[DFT-r2SCAN] orthorhombic Sb6O13 (#44): average atomic basin volume of antimony from Bader analysis = 12.4 Å^3, average atomic basin volume of oxygen from Bader analysis = 14.6 Å^3
[r2SCAN+U] V6O7F5 (P1): average atomic basin volume of vanadium from Bader analysis = 7.9 Å^3, average atomic basin volume of oxygen from Bader analysis = 12.6 Å^3, average atomic basin volume of fluorine from Bader analysis = 11.5 Å^3
[DFT-r2SCAN] tetragonal Mg5Sn4Bi (#123): average atomic basin volume of magnesium from Bader analysis = 8.2 Å^3, average atomic basin volume of tin from Bader analysis = 39.8 Å^3, average atomic basin volume of bismuth from Bader analysis = 41.0 Å^3
[DFT-r2SCAN] Zr4NbNi4P4 (I4/m): average atomic basin volume of zirconium from Bader analysis = 13.5 Å^3, average atomic basin volume of niobium from Bader analysis = 17.8 Å^3, average atomic basin volume of nickel from Bader analysis = 11.8 Å^3, average atomic basin volume of phosphorus from Bader analysis = 17.3 Å^3
[DFT-r2SCAN] hexagonal PuGa3 (#194): average atomic basin volume of plutonium from Bader analysis = 21.7 Å^3, average atomic basin volume of gallium from Bader analysis = 18.8 Å^3
[DFT-r2SCAN] monoclinic CoPa2S6 (#14): average atomic basin volume of cobalt from Bader analysis = 9.7 Å^3, average atomic basin volume of protactinium from Bader analysis = 17.8 Å^3, average atomic basin volume of sulfur from Bader analysis = 21.8 Å^3
[DFT-r2SCAN] tetragonal La2PdGa7 (#99): average atomic basin volume of lanthanum from Bader analysis = 23.0 Å^3, average atomic basin volume of palladium from Bader analysis = 22.1 Å^3, average atomic basin volume of gallium from Bader analysis = 19.1 Å^3
[DFT-r2SCAN] orthorhombic Mg8NiSn2 (#71): average atomic basin volume of magnesium from Bader analysis = 8.3 Å^3, average atomic basin volume of nickel from Bader analysis = 57.3 Å^3, average atomic basin volume of tin from Bader analysis = 54.4 Å^3
[DFT-r2SCAN] cubic MoCrMn4 (#216): average atomic basin volume of molybdenum from Bader analysis = 18.1 Å^3, average atomic basin volume of chromium from Bader analysis = 12.8 Å^3, average atomic basin volume of manganese from Bader analysis = 12.9 Å^3
[DFT-r2SCAN] monoclinic CoNi4Pt3 (#12): average atomic basin volume of cobalt from Bader analysis = 10.5 Å^3, average atomic basin volume of nickel from Bader analysis = 10.8 Å^3, average atomic basin volume of platinum from Bader analysis = 16.1 Å^3
[r2SCAN+U] KFe(SO4)2·H2O (P21/m): average atomic basin volume of potassium from Bader analysis = 19.5 Å^3, average atomic basin volume of iron from Bader analysis = 7.5 Å^3, average atomic basin volume of hydrogen from Bader analysis = 1.9 Å^3, average atomic basin volume of sulfur from Bader analysis = 3.5 Å^3, average atomic basin volume of oxygen from Bader analysis = 15.6 Å^3
[DFT-r2SCAN] Pr2CBr (P63/mmc): average atomic basin volume of praseodymium from Bader analysis = 22.1 Å^3, average atomic basin volume of carbon from Bader analysis = 20.1 Å^3, average atomic basin volume of bromine from Bader analysis = 32.0 Å^3
[r2SCAN+rVV10] InP2S6 (R3): average atomic basin volume of indium from Bader analysis = 15.5 Å^3, average atomic basin volume of phosphorus from Bader analysis = 10.7 Å^3, average atomic basin volume of sulfur from Bader analysis = 27.9 Å^3
[DFT-r2SCAN] orthorhombic Hf3FeZn2 (#65): average atomic basin volume of hafnium from Bader analysis = 15.7 Å^3, average atomic basin volume of iron from Bader analysis = 18.6 Å^3, average atomic basin volume of zinc from Bader analysis = 18.7 Å^3
[r2SCAN+rVV10] Cs2CeAg2S4 (C2/m): average atomic basin volume of cesium from Bader analysis = 35.6 Å^3, average atomic basin volume of silver from Bader analysis = 19.2 Å^3, average atomic basin volume of cerium from Bader analysis = 18.6 Å^3, average atomic basin volume of sulfur from Bader analysis = 28.6 Å^3
[DFT-r2SCAN] tetragonal YFeRhSi2 (#119): average atomic basin volume of yttrium from Bader analysis = 14.6 Å^3, average atomic basin volume of iron from Bader analysis = 13.5 Å^3, average atomic basin volume of rhodium from Bader analysis = 19.8 Å^3, average atomic basin volume of silicon from Bader analysis = 15.4 Å^3
[r2SCAN+rVV10] monoclinic C11H14BrKN4O2Pt (#12): average atomic basin volume of potassium from Bader analysis = 20.4 Å^3, average atomic basin volume of platinum from Bader analysis = 23.9 Å^3, average atomic basin volume of carbon from Bader analysis = 8.9 Å^3, average atomic basin volume of oxygen from Bader analysis = 14.5 Å^3, average atomic basin volume of nitrogen from Bader analysis = 11.5 Å^3, average atomic basin volume of hydrogen from Bader analysis = 6.5 Å^3
[DFT-r2SCAN] CsKTcF6 (P-31c): average atomic basin volume of cesium from Bader analysis = 38.1 Å^3, average atomic basin volume of potassium from Bader analysis = 20.1 Å^3, average atomic basin volume of technetium from Bader analysis = 10.5 Å^3, average atomic basin volume of fluorine from Bader analysis = 17.3 Å^3
[DFT-r2SCAN] tetragonal NbRh3Zn2 (#123): average atomic basin volume of niobium from Bader analysis = 12.2 Å^3, average atomic basin volume of rhodium from Bader analysis = 17.1 Å^3, average atomic basin volume of zinc from Bader analysis = 11.2 Å^3
[r2SCAN+rVV10] monoclinic Ca4Te3Br2 (#12): average atomic basin volume of calcium from Bader analysis = 14.6 Å^3, average atomic basin volume of tellurium from Bader analysis = 52.3 Å^3, average atomic basin volume of bromine from Bader analysis = 40.7 Å^3
[DFT-r2SCAN] orthorhombic CaAuIn4 (#63): average atomic basin volume of calcium from Bader analysis = 15.5 Å^3, average atomic basin volume of gold from Bader analysis = 27.0 Å^3, average atomic basin volume of indium from Bader analysis = 26.2 Å^3
[DFT-r2SCAN] monoclinic La2MoO6 (#14): average atomic basin volume of lanthanum from Bader analysis = 18.5 Å^3, average atomic basin volume of molybdenum from Bader analysis = 8.2 Å^3, average atomic basin volume of oxygen from Bader analysis = 14.9 Å^3
[r2SCAN+rVV10] monoclinic Rb2Y2HfSe6 (#12): average atomic basin volume of rubidium from Bader analysis = 28.9 Å^3, average atomic basin volume of yttrium from Bader analysis = 15.1 Å^3, average atomic basin volume of hafnium from Bader analysis = 13.4 Å^3, average atomic basin volume of selenium from Bader analysis = 37.9 Å^3
[DFT-r2SCAN] tetragonal PdAg (#141): average atomic basin volume of palladium from Bader analysis = 16.4 Å^3, average atomic basin volume of silver from Bader analysis = 15.6 Å^3
[r2SCAN+U] triclinic Dy2CuGe4O12 (#2): average atomic basin volume of dysprosium from Bader analysis = 13.5 Å^3, average atomic basin volume of copper from Bader analysis = 10.5 Å^3, average atomic basin volume of germanium from Bader analysis = 7.8 Å^3, average atomic basin volume of oxygen from Bader analysis = 15.1 Å^3
[DFT-r2SCAN] hexagonal VFeB4 (#191): average atomic basin volume of vanadium from Bader analysis = 7.9 Å^3, average atomic basin volume of iron from Bader analysis = 8.4 Å^3, average atomic basin volume of boron from Bader analysis = 7.4 Å^3
[DFT-r2SCAN] monoclinic YAl3N4 (#8): average atomic basin volume of yttrium from Bader analysis = 13.2 Å^3, average atomic basin volume of aluminum from Bader analysis = 4.2 Å^3, average atomic basin volume of nitrogen from Bader analysis = 18.0 Å^3
[DFT-r2SCAN] tetragonal Ca2Zn4In3Al (#115): average atomic basin volume of calcium from Bader analysis = 15.4 Å^3, average atomic basin volume of zinc from Bader analysis = 21.2 Å^3, average atomic basin volume of indium from Bader analysis = 27.5 Å^3, average atomic basin volume of aluminum from Bader analysis = 18.1 Å^3
[DFT-r2SCAN] GdPtSb (F-43m): average atomic basin volume of gadolinium from Bader analysis = 17.6 Å^3, average atomic basin volume of platinum from Bader analysis = 26.1 Å^3, average atomic basin volume of antimony from Bader analysis = 29.1 Å^3
[DFT-r2SCAN] orthorhombic CeIr3Si2 (#74): average atomic basin volume of cerium from Bader analysis = 18.8 Å^3, average atomic basin volume of iridium from Bader analysis = 20.1 Å^3, average atomic basin volume of silicon from Bader analysis = 9.5 Å^3
[DFT-r2SCAN] monoclinic Pb2MnSbO8 (#12): average atomic basin volume of lead from Bader analysis = 13.5 Å^3, average atomic basin volume of manganese from Bader analysis = 8.4 Å^3, average atomic basin volume of antimony from Bader analysis = 9.3 Å^3, average atomic basin volume of oxygen from Bader analysis = 13.2 Å^3
[DFT-r2SCAN] monoclinic Ba3Ag2N (#15): average atomic basin volume of barium from Bader analysis = 32.4 Å^3, average atomic basin volume of silver from Bader analysis = 43.8 Å^3, average atomic basin volume of nitrogen from Bader analysis = 20.1 Å^3